Relaxed structures from a DFT study of W on Si's site at the Frank partial of interstitial type in Si (Fd-3m)

They can include metastable forms and reference structures, such as a clean host or a free molecule. Learned potentials proposed many of the starting structures, and made any amorphous part.

The defect in the dipole's cell (Si623W, charge -1, net moment 1 μB), relaxed in r2SCAN:
624
Lattice="20.0514 -20.3168 -0.0005 20.2121 20.3168 -0.0013 0 0 15.3992" pbc="T T T"
Si 25.358 -12.403 0.015
Si 25.377 -10.062 0.047
Si 18.659 -9.755 0.018
Si 14.13 -9.148 0.007
Si 20.908 -9.01 0.033
Si 14.146 -6.76 0.042
Si 32.252 -3.824 0.002
Si 23.348 5.912 0.048
Si 25.582 6.791 0.022
Si 18.803 9.02 0.031
Si 21.052 9.771 0.009
Si 14.331 12.4 0.018
Si 27.661 -9.539 0.086
Si 27.661 -7.16 0.093
Si 20.939 -6.658 0.066
Si 29.924 -6.585 0.095
Si 23.221 -5.976 0.08
Si 16.382 -5.892 0.062
Si 29.949 -4.205 0.117
Si 23.278 -3.598 0.11
Si 16.397 -3.514 0.109
Si 25.582 -2.921 0.12
Si 11.805 -2.81 0.117
Si 18.678 -2.737 0.112
Si 21.061 2.749 0.105
Si 27.988 2.899 0.071
Si 23.343 3.529 0.089
Si 16.464 3.601 0.125
Si 16.505 5.977 0.087
Si 9.782 6.551 0.122
Si 18.784 6.668 0.065
Si 12.048 7.13 0.107
Si 12.044 9.51 0.087
Si 14.325 10.054 0.05
Si 25.573 -0.499 0.172
Si 18.731 -0.365 0.173
W 30.175 0.186 0.154
Si 21.01 0.377 0.162
Si 14.175 2.889 0.156
Si 9.76 4.156 0.171
Si 27.789 0.36 0.26
Si 14.182 0.469 0.27
Si 11.917 -0.297 0.423
Si 8.285 -1.337 1.475
Si 31.622 1.617 1.51
Si 5.995 -1.136 1.603
Si 35.778 -1.941 1.75
Si 33.654 -1.123 1.653
Si 5.939 1.125 1.661
Si 33.822 1.143 1.724
Si 3.828 1.951 1.75
Si 22.058 18.351 1.742
Si 19.723 -19.147 1.766
Si 6.382 -4.761 1.843
Si 8.502 -3.63 1.842
Si 37.787 1.98 1.755
Si 22.121 16.009 1.839
Si 19.906 19.157 1.764
Si 24.114 -16.067 1.875
Si 17.558 -15.993 1.853
Si 19.753 -15.206 1.866
Si 26.444 -13.26 1.94
Si 13.119 -13.137 1.882
Si 19.757 -12.874 1.903
Si 15.296 -12.193 1.9
Si 21.991 -12.15 1.92
Si 15.295 -9.844 1.93
Si 10.817 -9.557 1.896
Si 17.522 -9.002 1.947
Si 10.861 -7.182 1.891
Si 33.321 -4.737 1.902
Si 35.615 -4.246 1.879
Si 31.252 3.84 1.895
Si 6.36 4.732 1.899
Si 33.37 4.874 1.866
Si 28.852 7.242 1.891
Si 22.203 9.031 1.937
Si 28.892 9.615 1.894
Si 24.431 9.892 1.916
Si 17.702 12.155 1.917
Si 24.432 12.25 1.884
Si 19.936 12.884 1.896
Si 26.614 13.231 1.866
Si 13.251 13.256 1.946
Si 19.927 15.216 1.858
Si 28.746 -10.453 2.017
Si 22.017 -9.815 1.956
Si 24.292 -9.193 1.975
Si 31.005 -7.514 2.013
Si 24.319 -6.831 2.004
Si 17.538 -6.643 1.983
Si 26.599 -6.224 2.02
Si 12.986 -6.024 1.971
Si 19.802 -5.875 1.995
Si 12.975 -3.59 2.032
Si 19.84 -3.512 2.029
Si 22.133 -2.787 2.037
Si 15.239 -2.735 2.041
Si 24.518 2.749 2.009
Si 19.903 3.528 2.027
Si 26.778 3.619 1.99
Si 19.93 5.892 1.991
Si 26.742 6.058 1.952
Si 13.115 6.197 2.035
Si 22.193 6.668 1.97
Si 15.395 6.823 2.01
Si 8.698 7.485 2.033
Si 15.413 9.187 1.977
Si 17.688 9.818 1.953
Si 10.961 10.429 2.014
Si 26.653 -3.824 2.054
Si 28.945 -3.258 2.113
Si 22.183 -0.41 2.076
Si 24.47 0.347 2.103
Si 17.587 0.421 2.105
Si 17.612 2.797 2.051
Si 10.795 3.149 2.13
Si 13.077 3.791 2.072
Si 15.317 -0.341 2.166
Si 28.99 -0.866 2.278
Si 10.872 0.712 2.426
Si 30.931 0.134 3.227
Si 8.813 -0.069 3.339
Si 5.013 -1.923 3.552
Si 32.539 -1.566 3.619
Si 7.136 1.593 3.584
Si 20.736 -18.347 3.701
Si 2.854 -1.16 3.659
Si 36.798 -1.144 3.678
Si 2.824 1.153 3.676
Si 36.853 1.171 3.709
Si 34.726 1.969 3.655
Si 18.889 18.355 3.695
Si 20.827 -16.004 3.788
Si 23.045 -15.27 3.804
Si 16.485 -15.212 3.79
Si 23.08 -12.956 3.842
Si 16.447 -12.891 3.823
Si 18.657 -12.092 3.835
Si 11.964 -10.21 3.825
Si 9.711 -6.53 3.806
Si 5.176 -4.212 3.759
Si 9.727 -4.142 3.791
Si 32.25 -3.865 3.82
Si 7.444 3.875 3.821
Si 29.979 4.226 3.815
Si 34.533 4.259 3.785
Si 29.992 6.604 3.817
Si 32.137 7.748 3.809
Si 25.588 9.186 3.845
Si 27.745 10.266 3.819
Si 21.05 12.112 3.824
Si 27.785 12.628 3.798
Si 23.262 12.923 3.806
Si 16.612 12.958 3.841
Si 23.22 15.244 3.769
Si 16.638 15.273 3.804
Si 18.853 16.011 3.782
Si 25.36 -12.401 3.866
Si 25.379 -10.059 3.898
Si 18.663 -9.751 3.869
Si 27.664 -9.533 3.938
Si 14.128 -9.151 3.858
Si 20.91 -9.007 3.884
Si 27.667 -7.153 3.947
Si 14.145 -6.761 3.893
Si 20.939 -6.656 3.917
Si 23.218 -5.973 3.93
Si 16.383 -5.893 3.912
Si 21.065 2.749 3.95
Si 27.945 2.822 3.912
Si 23.349 3.526 3.931
Si 23.348 5.91 3.896
Si 16.505 5.977 3.937
Si 18.785 6.668 3.914
Si 25.58 6.792 3.874
Si 18.804 9.02 3.88
Si 12.044 9.51 3.937
Si 21.052 9.771 3.859
Si 14.327 10.05 3.902
Si 14.335 12.393 3.868
Si 29.939 -6.602 3.968
Si 29.952 -4.221 4.013
Si 23.271 -3.596 3.96
Si 16.399 -3.514 3.957
Si 25.56 -2.895 3.974
Si 11.804 -2.81 3.968
Si 18.681 -2.736 3.959
Si 25.607 -0.471 4.048
Si 18.742 -0.364 4.014
Si 21.028 0.376 3.998
Si 14.176 2.888 4.005
Si 16.464 3.601 3.974
Si 9.759 4.155 4.021
Si 9.781 6.551 3.973
Si 12.047 7.13 3.957
Si 27.904 0.269 4.1
Si 14.182 0.469 4.117
Si 11.918 -0.298 4.272
Si 8.277 -1.337 5.327
Si 31.381 1.37 5.311
Si 5.987 -1.136 5.458
Si 5.931 1.125 5.516
Si 33.667 1.167 5.507
Si 19.751 -19.15 5.641
Si 35.819 -1.939 5.618
Si 33.712 -1.097 5.565
Si 3.816 1.949 5.609
Si 37.826 1.982 5.645
Si 22.057 18.35 5.596
Si 19.905 19.156 5.622
Si 24.113 -16.069 5.727
Si 17.567 -15.991 5.711
Si 19.76 -15.203 5.721
Si 13.091 -13.19 5.73
Si 15.275 -12.221 5.749
Si 10.816 -9.559 5.749
Si 10.861 -7.182 5.741
Si 6.38 -4.759 5.695
Si 33.328 -4.729 5.747
Si 35.62 -4.244 5.726
Si 8.5 -3.63 5.693
Si 31.208 3.666 5.698
Si 6.359 4.731 5.749
Si 33.32 4.802 5.711
Si 28.845 7.239 5.748
Si 28.89 9.614 5.747
Si 24.43 12.251 5.736
Si 19.937 12.884 5.747
Si 26.612 13.233 5.719
Si 19.929 15.217 5.712
Si 22.123 16.008 5.691
Si 26.444 -13.261 5.79
Si 19.762 -12.872 5.756
Si 21.995 -12.147 5.771
Si 15.283 -9.865 5.78
Si 22.019 -9.811 5.806
Si 24.294 -9.188 5.825
Si 17.512 -9.013 5.797
Si 17.532 -6.652 5.833
Si 12.986 -6.024 5.821
Si 19.795 -5.88 5.845
Si 26.764 3.598 5.837
Si 19.93 5.892 5.84
Si 26.738 6.044 5.798
Si 22.193 6.666 5.819
Si 22.202 9.031 5.787
Si 15.415 9.184 5.828
Si 17.689 9.817 5.804
Si 24.429 9.893 5.768
Si 17.703 12.154 5.769
Si 13.254 13.258 5.792
Si 28.747 -10.454 5.867
Si 31.011 -7.526 5.877
Si 24.32 -6.824 5.853
Si 26.601 -6.21 5.871
Si 26.641 -3.802 5.897
Si 12.976 -3.59 5.882
Si 19.832 -3.516 5.88
Si 28.919 -3.166 5.941
Si 22.123 -2.789 5.887
Si 15.24 -2.735 5.889
Si 22.169 -0.411 5.927
Si 24.447 0.343 5.95
Si 17.59 0.42 5.948
Si 24.502 2.743 5.862
Si 17.613 2.797 5.899
Si 19.905 3.527 5.873
Si 13.079 3.79 5.921
Si 13.117 6.195 5.883
Si 15.397 6.821 5.86
Si 8.698 7.485 5.882
Si 10.966 10.419 5.871
Si 15.32 -0.341 6.011
Si 10.797 3.148 5.979
Si 28.849 -0.716 6.172
Si 10.877 0.712 6.274
Si 8.82 -0.068 7.184
Si 30.849 0.093 7.192
Si 5.002 -1.921 7.408
Si 7.144 1.593 7.429
Si 32.513 -1.572 7.487
Si 2.839 -1.161 7.521
Si 2.821 1.152 7.544
Si 36.771 1.174 7.539
Si 34.612 1.943 7.475
Si 20.732 -18.349 7.581
Si 20.827 -16.006 7.643
Si 16.467 -15.227 7.639
Si 5.173 -4.209 7.611
Si 9.728 -4.142 7.64
Si 36.802 -1.14 7.555
Si 29.979 4.171 7.642
Si 34.509 4.239 7.632
Si 27.786 12.626 7.649
Si 23.218 15.247 7.623
Si 18.85 16.014 7.633
Si 18.892 18.359 7.559
Si 23.045 -15.269 7.656
Si 23.08 -12.956 7.694
Si 16.435 -12.905 7.671
Si 25.36 -12.401 7.716
Si 18.648 -12.099 7.683
Si 11.963 -10.223 7.673
Si 25.379 -10.058 7.748
Si 18.656 -9.758 7.719
Si 14.124 -9.159 7.708
Si 20.905 -9.012 7.734
Si 14.143 -6.767 7.742
Si 9.711 -6.53 7.655
Si 32.249 -3.869 7.669
Si 7.446 3.876 7.669
Si 23.345 5.908 7.746
Si 29.999 6.564 7.654
Si 25.579 6.785 7.723
Si 32.131 7.729 7.657
Si 18.803 9.02 7.732
Si 25.589 9.181 7.693
Si 21.051 9.771 7.71
Si 27.745 10.262 7.672
Si 21.048 12.113 7.677
Si 14.337 12.398 7.719
Si 23.259 12.925 7.658
Si 16.614 12.96 7.692
Si 16.636 15.276 7.656
Si 27.664 -9.532 7.787
Si 27.662 -7.151 7.794
Si 20.933 -6.661 7.767
Si 29.926 -6.574 7.803
Si 23.212 -5.976 7.78
Si 16.379 -5.897 7.761
Si 29.94 -4.176 7.837
Si 23.259 -3.599 7.811
Si 16.395 -3.517 7.807
Si 25.545 -2.893 7.827
Si 11.806 -2.81 7.817
Si 18.675 -2.739 7.809
Si 21.009 0.374 7.845
Si 21.058 2.748 7.801
Si 27.913 2.818 7.782
Si 23.339 3.525 7.783
Si 16.467 3.6 7.824
Si 16.506 5.976 7.788
Si 9.783 6.55 7.822
Si 18.785 6.667 7.764
Si 12.051 7.123 7.806
Si 12.049 9.499 7.787
Si 14.327 10.052 7.751
Si 25.542 -0.469 7.917
Si 18.73 -0.367 7.863
Si 14.178 2.888 7.855
Si 9.76 4.155 7.87
Si 27.805 0.289 8.03
Si 14.187 0.469 7.966
Si 11.922 -0.297 8.121
Si 8.287 -1.336 9.172
Si 31.328 1.34 9.246
Si 5.998 -1.135 9.303
Si 5.949 1.125 9.364
Si 33.618 1.158 9.384
Si 19.68 -19.148 9.495
Si 6.381 -4.758 9.543
Si 8.502 -3.629 9.541
Si 35.788 -1.933 9.484
Si 33.672 -1.103 9.45
Si 3.84 1.952 9.456
Si 37.729 1.969 9.503
Si 31.19 3.65 9.55
Si 22.116 16.011 9.543
Si 22.035 18.353 9.459
Si 19.876 19.157 9.497
Si 24.117 -16.066 9.576
Si 17.548 -16.002 9.562
Si 19.746 -15.211 9.57
Si 26.446 -13.26 9.639
Si 13.085 -13.204 9.582
Si 19.752 -12.879 9.605
Si 15.267 -12.229 9.598
Si 21.988 -12.152 9.621
Si 15.28 -9.871 9.63
Si 10.815 -9.566 9.596
Si 17.508 -9.018 9.646
Si 10.861 -7.187 9.589
Si 33.324 -4.727 9.603
Si 35.615 -4.24 9.578
Si 6.362 4.732 9.598
Si 33.306 4.786 9.565
Si 28.856 7.213 9.593
Si 22.202 9.03 9.636
Si 28.895 9.595 9.591
Si 24.429 9.892 9.614
Si 17.7 12.158 9.623
Si 24.431 12.25 9.583
Si 19.934 12.887 9.6
Si 26.612 13.234 9.566
Si 13.252 13.26 9.642
Si 19.922 15.22 9.565
Si 28.747 -10.455 9.715
Si 22.014 -9.817 9.655
Si 24.29 -9.192 9.674
Si 31.009 -7.526 9.705
Si 24.315 -6.829 9.702
Si 17.528 -6.656 9.682
Si 26.595 -6.215 9.721
Si 12.985 -6.027 9.67
Si 19.79 -5.884 9.695
Si 26.635 -3.807 9.742
Si 12.976 -3.592 9.732
Si 19.825 -3.521 9.73
Si 22.113 -2.793 9.739
Si 15.239 -2.736 9.741
Si 24.488 2.744 9.717
Si 19.905 3.526 9.727
Si 26.749 3.603 9.703
Si 19.929 5.891 9.691
Si 26.735 6.044 9.652
Si 13.118 6.194 9.736
Si 22.193 6.666 9.67
Si 15.396 6.823 9.71
Si 8.699 7.485 9.731
Si 15.414 9.189 9.679
Si 17.688 9.82 9.655
Si 10.965 10.418 9.707
Si 28.912 -3.169 9.788
Si 22.134 -0.415 9.781
Si 24.394 0.344 9.809
Si 17.589 0.419 9.801
Si 17.613 2.796 9.751
Si 10.798 3.148 9.829
Si 13.08 3.79 9.772
Si 15.319 -0.342 9.864
Si 28.825 -0.723 10.029
Si 10.879 0.712 10.123
Si 8.823 -0.071 11.035
Si 5.017 -1.924 11.25
Si 30.776 0.113 11.17
Si 7.151 1.593 11.282
Si 20.739 -18.347 11.399
Si 32.459 -1.555 11.384
Si 2.86 -1.16 11.359
Si 36.725 -1.145 11.449
Si 2.827 1.152 11.374
Si 36.682 1.17 11.422
Si 34.491 1.909 11.4
Si 18.835 18.364 11.429
Si 20.826 -16.006 11.488
Si 23.044 -15.27 11.503
Si 16.45 -15.238 11.488
Si 23.079 -12.957 11.542
Si 16.425 -12.913 11.521
Si 18.639 -12.106 11.533
Si 11.964 -10.223 11.522
Si 9.711 -6.53 11.502
Si 5.175 -4.212 11.459
Si 9.729 -4.142 11.488
Si 32.245 -3.865 11.524
Si 7.447 3.877 11.52
Si 29.988 4.156 11.506
Si 34.491 4.216 11.489
Si 30.007 6.553 11.51
Si 32.131 7.731 11.507
Si 25.588 9.187 11.541
Si 27.747 10.262 11.512
Si 21.049 12.112 11.525
Si 27.787 12.625 11.493
Si 23.262 12.922 11.506
Si 16.605 12.966 11.546
Si 23.219 15.244 11.469
Si 16.625 15.283 11.513
Si 18.839 16.017 11.487
Si 25.359 -12.404 11.564
Si 25.376 -10.062 11.596
Si 18.652 -9.764 11.568
Si 27.661 -9.538 11.635
Si 14.124 -9.158 11.557
Si 20.901 -9.017 11.583
Si 27.661 -7.16 11.64
Si 14.143 -6.767 11.592
Si 20.929 -6.666 11.616
Si 29.932 -6.61 11.635
Si 23.207 -5.983 11.63
Si 16.379 -5.897 11.612
Si 27.915 2.805 11.63
Si 23.342 3.529 11.642
Si 23.346 5.912 11.598
Si 16.505 5.977 11.637
Si 18.785 6.667 11.614
Si 25.578 6.794 11.571
Si 18.804 9.019 11.581
Si 12.045 9.509 11.635
Si 21.052 9.77 11.559
Si 14.325 10.058 11.602
Si 14.328 12.405 11.575
Si 29.948 -4.232 11.653
Si 23.253 -3.608 11.66
Si 16.395 -3.517 11.659
Si 25.536 -2.907 11.674
Si 11.806 -2.81 11.667
Si 18.676 -2.739 11.662
Si 25.5 -0.487 11.75
Si 18.728 -0.367 11.721
Si 21.005 0.375 11.708
Si 21.06 2.749 11.657
Si 14.177 2.888 11.706
Si 16.465 3.6 11.674
Si 9.762 4.156 11.719
Si 9.783 6.551 11.671
Si 12.049 7.13 11.655
Si 14.185 0.469 11.818
Si 27.743 0.262 11.855
Si 11.921 -0.297 11.972
Si 8.287 -1.338 13.023
Si 5.998 -1.136 13.152
Si 5.943 1.125 13.209
Si 19.722 -19.15 13.316
Si 33.419 1.147 13.311
Si 3.83 1.951 13.298
Si 37.785 1.976 13.306
Si 22.061 18.348 13.291
Si 19.911 19.156 13.318
Si 24.115 -16.067 13.424
Si 17.556 -15.998 13.404
Si 19.75 -15.207 13.415
Si 13.084 -13.198 13.432
Si 15.266 -12.225 13.448
Si 10.817 -9.559 13.443
Si 10.861 -7.183 13.437
Si 6.382 -4.762 13.392
Si 35.597 -4.231 13.434
Si 8.503 -3.631 13.391
Si 35.657 -1.914 13.375
Si 33.494 -1.116 13.428
Si 31.063 1.239 13.405
Si 31.198 3.605 13.411
Si 6.361 4.732 13.448
Si 33.293 4.792 13.411
Si 28.857 7.234 13.433
Si 28.894 9.608 13.435
Si 24.432 12.25 13.434
Si 19.935 12.885 13.446
Si 26.615 13.23 13.415
Si 19.924 15.217 13.41
Si 22.12 16.007 13.389
Si 26.444 -13.261 13.489
Si 19.755 -12.876 13.452
Si 21.99 -12.15 13.469
Si 15.281 -9.867 13.479
Si 22.016 -9.815 13.504
Si 24.292 -9.193 13.523
Si 17.51 -9.015 13.496
Si 24.319 -6.83 13.549
Si 17.53 -6.654 13.532
Si 12.986 -6.024 13.519
Si 19.794 -5.882 13.545
Si 33.307 -4.714 13.47
Si 26.773 3.624 13.544
Si 19.929 5.892 13.542
Si 26.741 6.059 13.495
Si 22.193 6.668 13.521
Si 22.203 9.031 13.487
Si 15.413 9.187 13.527
Si 17.688 9.818 13.503
Si 24.43 9.892 13.465
Si 17.701 12.155 13.468
Si 13.241 13.271 13.499
Si 28.745 -10.456 13.565
Si 31.002 -7.521 13.564
Si 26.6 -6.221 13.568
Si 26.655 -3.816 13.577
Si 12.975 -3.59 13.581
Si 19.832 -3.518 13.582
Si 28.947 -3.214 13.573
Si 22.123 -2.792 13.591
Si 15.239 -2.735 13.591
Si 22.144 -0.413 13.641
Si 17.611 2.797 13.601
Si 24.509 2.751 13.572
Si 19.902 3.527 13.578
Si 13.078 3.792 13.621
Si 13.116 6.198 13.585
Si 15.396 6.823 13.559
Si 8.698 7.484 13.58
Si 10.961 10.423 13.562
Si 28.978 -0.788 13.661
Si 15.317 -0.341 13.716
Si 17.587 0.42 13.656
Si 24.41 0.35 13.656
Si 10.797 3.15 13.679
Si 10.876 0.713 13.974
Si 8.819 -0.069 14.885
Si 5.016 -1.924 15.099
Si 7.144 1.593 15.13
Si 34.617 1.943 15.144
Si 20.739 -18.346 15.244
Si 2.857 -1.161 15.206
Si 36.798 -1.146 15.235
Si 2.826 1.152 15.223
Si 36.776 1.171 15.214
Si 18.889 18.355 15.242
Si 20.826 -16.005 15.335
Si 16.465 -15.224 15.332
Si 5.176 -4.212 15.307
Si 9.728 -4.143 15.339
Si 32.102 -1.476 15.318
Si 30.033 4.246 15.347
Si 34.51 4.239 15.321
Si 27.787 12.624 15.344
Si 23.22 15.244 15.318
Si 18.845 16.012 15.331
Si 23.044 -15.27 15.352
Si 23.079 -12.957 15.391
Si 16.437 -12.9 15.366
Si 18.65 -12.097 15.381
Si 11.968 -10.204 15.371
Si 9.712 -6.531 15.353
Si 7.445 3.876 15.37
Si 30.011 6.613 15.357
Si 32.142 7.758 15.357
Si 25.59 9.184 15.392
Si 27.748 10.261 15.363
Si 21.05 12.112 15.373
Si 23.262 12.922 15.356
Si 16.609 12.962 15.389
Si 16.628 15.277 15.352
